First-principles data

Formula, Space group, Method, Result
hexagonal ordered W0.5Mo0.5Ru3, P-6m2, r2SCAN, R(450 nm) 65 %; R(550 nm) 63 %; R(633 nm) 62 %; R(650 nm) 62 %
Ni3Ir7, C2/m, r2SCAN, C46 2.7 GPa